Calculated properties

Calculations on Pd(AsF<sub>6</sub>)<sub>2</sub> (space group #2) with r2SCAN+rVV10 yield an rms displacement of Pd along the a axis at 298 K of 0.100 angstrom, an RMS atomic displacement (Pd, b axis, 298 K) of 0.098 angstrom, a u<sub>rms</sub> of Pd along c at 298 K of 0.104 angstrom, an rms displacement of As along the a axis at 298 K of 0.104 angstrom, an RMS atomic displacement (As, b axis, 298 K) of 0.098 angstrom and a u<sub>rms</sub> of As along c at 298 K of 0.104 angstrom.
Calculations on Hf replacing La in La<sub>3</sub>AgO<sub>6</sub> (space group #10) (Wyckoff 2n (0.39, 0.5, 0.23), μ<sub>i</sub> set by the host's decomposition phases) with r2SCAN with HSE06 band edges (remark: further charges may be stable) yield a defect formation energy ΔH<sub>D</sub>,q (q = +1, E<sub>F</sub> = E<sub>V</sub>) of -0.07 eV.
Calculations on IO<sub>2</sub>F (space group #19) with r2SCAN+rVV10 yield an rms displacement of F along the a axis at 298 K of 0.154 angstrom, an RMS atomic displacement (F, b axis, 298 K) of 0.120 angstrom and a u<sub>rms</sub> of F along c at 298 K of 0.130 angstrom.
With DFT (r2SCAN), we obtain for TbIr2B2 (space group Fddd) a main component V<sub>zz</sub> of the EFG tensor at Ir of 24.1 ×10²¹ V/m², an Ir quadrupolar asymmetry parameter η<sub>Q</sub> of 0.04, an Ir quadrupolar coupling magnitude of 475 MHz and a highest zero-field quadrupole resonance frequency of the Ir nuclei of 238 MHz.
With r2SCAN+rVV10, we obtain for the 193Ir Mössbauer spectrum of La4IrTe3 (space group Cmmm) a quadrupole splitting (QS) at the Ir site of -6.33 mm/s, a main component V<sub>zz</sub> of the EFG tensor at Ir of -40.7 ×10²¹ V/m² and an Ir quadrupolar asymmetry parameter η<sub>Q</sub> of 0.22.
With r2SCAN+rVV10 shifted to the HSE06 gap, we obtain for C<sub>15</sub>H<sub>10</sub>BrClO (space group #2) a constringence of 8.6.
Calculations on CuCrW<sub>2</sub>O<sub>8</sub> (space group #15) with r2SCAN + SOC yield a magnetocrystalline anisotropy constant of 0.091 MJ/m³ and an E<sub>MCA</sub> of 0.074 meV per magnetic atom.
Calculations on antiperovskite Mn3PdN (space group Pm-3m) with r2SCAN + SOC yield a magnetocrystalline anisotropy constant of 0.14 MJ/m³ and an E<sub>MCA</sub> of 0.019 meV per magnetic atom.
Calculations on Co<sub>2</sub>Ni<sub>6</sub>Cu<sub>3</sub> (space group #166) with r2SCAN + SOC yield a magnetocrystalline anisotropy constant of 0.30 MJ/m³, an E<sub>MCA</sub> of 0.037 meV per magnetic atom, a magnetocrystalline anisotropy field μ₀H_A of 1.1 T, a magnetic hardness parameter κ of 0.86 and a theoretical maximum energy product of 102 kJ/m³.
With HSE06 + SOC, we obtain for WMoSeS<sub>3</sub> (space group #156) an intrinsic c-axis thermopower at 600 K of 1122 μV K⁻¹ and an intrinsic c-axis thermopower at 900 K of 789 μV K⁻¹.
Calculations on MgCu2 (space group Fd-3m) with DFT (r2SCAN) yield a G (polycrystalline average) of 41.0 GPa, an E (polycrystalline average) of 109 GPa, a ν<sub>iso</sub> of 0.326, an elastic stiffness constant C<sub>11</sub> of 147 GPa, an elastic stiffness constant C<sub>12</sub> of 82.6 GPa and an elastic stiffness constant C<sub>13</sub> of 82.6 GPa. As measured, it has a shear modulus of 36 GPa (Voigt average from measured stiffnesses), a C11 of 123 GPa and a C12 of 71.7 GPa.
Calculations on Sc<sub>2</sub>Ru<sub>3</sub>Zn (space group #166) with r2SCAN + SOC yield an orbital moment μ<sub>L</sub> of Ru for spins parallel to the c axis of 0.027 Bohr magnetons and an orbital moment μ<sub>L</sub> of Ru for spins parallel to the a axis of 0.033 Bohr magnetons.
Calculations on NaHgBrF<sub>2</sub> (space group #11) with r2SCAN+rVV10 yield a main component V<sub>zz</sub> of the EFG tensor at Hg of -25.6 ×10²¹ V/m² and a Hg quadrupolar asymmetry parameter η<sub>Q</sub> of 0.56.
With r2SCAN+rVV10, we obtain for the 197Au Mössbauer parameters of LaAuSnTe<sub>3</sub> (space group #63) a quadrupole splitting (QS) at the Au site of 0.48 mm/s, a main component V<sub>zz</sub> of the EFG tensor at Au of 4.26 ×10²¹ V/m² and an Au quadrupolar asymmetry parameter η<sub>Q</sub> of 0.66.
With r2SCAN + SOC, we obtain for ZnBeTe<sub>2</sub> (space group #115) a Seebeck coefficient S<sub>a</sub> of the undoped material at 900 K of -17 μV K⁻¹.
With r2SCAN+rVV10, we obtain for an Al(001) coating on γ-LiAlO2-structured LiAlO<sub>2</sub>(100) an interfacial distance of 2.18 angstrom.
Calculations on Hf deposited on In<sub>2</sub>AsP(110) with r2SCAN with HSE06 band edges (remark: this method failed a lab check: a barrier's change between two contacts on one III–V crystal; this method failed a lab check: a barrier's change between two nitrides or other such compounds on Si or Ge) yield an n-type barrier height of 0.03 eV.
Calculations on Cs3B6H12Se4Br (space group P63mc) (at 300 K) with DFT (r2SCAN) yield a lattice thermal conductivity κ<sub>L</sub> of 0.41 W m⁻¹ K⁻¹, a lattice thermal conductivity κ<sub>l</sub> in the absence of isotopic disorder of 0.41 W m⁻¹ K⁻¹, a lattice thermal conductivity κ<sub>L</sub> for 100 nm grains of 0.38 W m⁻¹ K⁻¹, a thermal diffusivity α (lattice only) of 0.31 mm²/s and a heat-capacity-weighted anharmonic linewidth-to-frequency ratio in percent of 3.6.
Calculations on NaHg<sub>2</sub>O<sub>2</sub>Br (space group #180) with DFT (r2SCAN) yield a main component V<sub>zz</sub> of the EFG tensor at Hg of -62.3 ×10²¹ V/m² and a Hg quadrupolar asymmetry parameter η<sub>Q</sub> of 0.03.
Calculations on Ni<sub>6</sub>RuPt (space group #123) with DFT (r2SCAN) yield a spin-wave stiffness coefficient of 676 meV Å² and an exchange stiffness of 21 pJ/m.
With DFT (r2SCAN), we obtain for the 197Au Mössbauer parameters of Ca<sub>2</sub>PdAuP<sub>2</sub> (space group #187) a quadrupole splitting (QS) at the Au site of 4.92 mm/s, a main component V<sub>zz</sub> of the EFG tensor at Au of 46.4 ×10²¹ V/m² and an Au quadrupolar asymmetry parameter η<sub>Q</sub> of 0.00.
Calculations on Sr<sub>2</sub>Au<sub>4</sub>Zn<sub>5</sub> (space group #69) with DFT (r2SCAN) yield a main component V<sub>zz</sub> of the EFG tensor at Au of -13.4 ×10²¹ V/m² and an Au quadrupolar asymmetry parameter η<sub>Q</sub> of 0.09.
With r2SCAN+rVV10, we obtain for Ba<sub>6</sub>AgBi<sub>2</sub>I<sub>3</sub> (space group #12) a maximum ρλ over the transport axes of 213 ×10⁻¹⁶ Ω m².
Calculations on IrZnIn<sub>2</sub> (space group #194) with DFT (r2SCAN) yield a main component V<sub>zz</sub> of the EFG tensor at Ir of 3.96 ×10²¹ V/m², an Ir quadrupolar asymmetry parameter η<sub>Q</sub> of 0.00, an Ir quadrupolar coupling magnitude of 78.2 MHz and a highest zero-field quadrupole resonance frequency of the Ir nuclei of 39.1 MHz.
Calculations on a-Zr<sub>0.42</sub>Ta<sub>0.3</sub>Ca<sub>0.2</sub>Mg<sub>0.08</sub> with DFT (r2SCAN) (remark: a learned potential made the glass; the density missed its lab check) yield a Young's modulus of 44.342 GPa, a mean coordination by solid-angle shells of 12.093 and a mean bond length by solid-angle shells of 3.249 Å.
With HSE06 + SOC, we obtain for the In<sub>0.125</sub>Al<sub>0.3125</sub>Ga<sub>0.5625</sub>N/Al<sub>0.625</sub>In<sub>0.375</sub>N heterojunction, (0001) orientation, at the in-plane lattice constant of ZnO (remark: the electron barrier from the first layer into the second missed its lab check) a CBO (Al0.625In0.375N − In0.125Al0.3125Ga0.5625N) of -0.390 eV and a calculated band gap E<sub>g</sub> of Al0.625In0.375N of 2.892 eV.
With r2SCAN+rVV10 and r2SCAN, we obtain for γ-In<sub>2</sub>Se<sub>3</sub> (space group #169) a polaron-renormalized hole effective mass of 2.1 m_0.
Calculations on Ba2Sn (space group Pnma) with r2SCAN + SOC (remark: The undoped crystal's own electrons and holes change the coefficient by 10 μV/K or more up to 10¹⁹ per cm³ at 600 K and up to 10²⁰ at 900 K, and the second set's often at heavier doping and lower temperature too. Those values, of which some even have their sign reversed, hang on the gap, and on giving electrons and holes the same relaxation time. r2SCAN usually makes a gap too narrow. HSE06 gives these bands a gap of 0.38 eV) yield a S<sub>b</sub> (undoped, 600 K) of 5 μV K⁻¹.
Calculations on Ba<sub>8</sub>AgAu<sub>2</sub> (space group #12) with DFT (r2SCAN) yield a main component V<sub>zz</sub> of the EFG tensor at Ag of -3.92 ×10²¹ V/m², a main component V<sub>zz</sub> of the EFG tensor at Au of 7.24 ×10²¹ V/m², an Au quadrupolar asymmetry parameter η<sub>Q</sub> of 0.06, an Au quadrupolar coupling magnitude of 95.8 MHz and a highest zero-field quadrupole resonance frequency of the Au nuclei of 47.9 MHz.
Calculations on Gd replacing Au in Au<sub>2</sub>O(SeO<sub>3</sub>)<sub>2</sub> (space group #32) (chemical potential limit: equilibrium with host decomposition phases) with r2SCAN+rVV10 with HSE06 band edges (remark: further charges may be stable) yield a defect formation energy ΔH<sub>D</sub>,q (q = 0, E<sub>F</sub> = E<sub>V</sub>) of 1.76 eV.
With DFT (r2SCAN), we obtain for Ca<sub>4</sub>MgAu (space group #15) a main component V<sub>zz</sub> of the EFG tensor at Au of 5.12 ×10²¹ V/m² and an Au quadrupolar asymmetry parameter η<sub>Q</sub> of 0.41.
With DFT (r2SCAN), we obtain for Nb<sub>2</sub>VPd<sub>9</sub> (space group #123) a V quadrupolar coupling magnitude of 2.00 MHz and a highest zero-field quadrupole resonance frequency of the V nuclei of 0.429 MHz.